tetragonal BaMgIn3 (space group I-4m2) | DFT-PBEsol | formation energy from the elements -0.40 eV atom⁻¹